Calculated properties

- C2 Ge1 Se3 Y6 in C2/m: r²SCAN shortest Y–C bond length 2.51 Å, shortest Y–Ge bond length 2.79 Å, shortest Y–Se bond length 2.83 Å
- Cs2MgTiTe4 in Fddd: r2SCAN+rVV10 shortest Ti–Te bond length 2.62 Å, shortest Mg–Te bond length 2.76 Å, shortest Cs–Te bond length 3.89 Å
- Au1 In2 Pd1 in P-3m1: r²SCAN shortest Pd–Au bond length 2.74 Å, shortest Pd–In bond length 2.76 Å
- Rb2BaH4 in I-42d: r²SCAN shortest Ba–H bond length 2.78 Å, shortest Rb–H bond length 2.85 Å
- Ir3 Si4 in Pnma: r²SCAN shortest Ir–Si bond length 2.31 Å
- Ir1 Te6 Ti3 in R-3: r²SCAN shortest Ir–Te bond length 2.71 Å, shortest Ti–Te bond length 2.77 Å
- Bi2 La6 S1 Te3 in C2/m: r2SCAN+rVV10 shortest La–S bond length 2.92 Å, shortest La–Te bond length 3.20 Å, shortest La–Bi bond length 3.22 Å
- S3 Tl4 in P21/c: r2SCAN+rVV10 shortest Tl–S bond length 2.51 Å